Calculated properties

Within rev-vdW-DF2, the reaction Si2H6* → 2 SiH3* on Ni-terminated δ-Ni2Si(100) (axes b < a < c) precovered with 13.4 Si per nm² (surface cell area 1.05 nm²) (remark: this method missed its lab check on clean surfaces' barriers; the surface itself rearranges) is found to have a reverse reaction barrier with respect to separately adsorbed products of 2.72 eV.